formula  symmetry  system  functional  result
rhombohedral LiLu2Te4  R-3m  -  r²SCAN+rVV10  ρ 6.80 g/cc; energy relative to the most stable decomposition products 94 meV atom⁻¹; energy of cohesion 4.24 eV per atom; density of states at the Fermi energy 0.36 per eV per atom
K2Th2Se5  Cmc21  -  DFT (r2SCAN)  bulk modulus 27 GPa
Cu2Sb-type manganese aluminum germanide  P4/nmm  (0 0 1) slab  DFT (r2SCAN)  electron work function 4.65 eV
monoclinic Ti2Nb4N3Cl5F  Pc  -  r²SCAN+D4  modulus of rigidity (G) 18 GPa; Young's modulus (Y) 49 GPa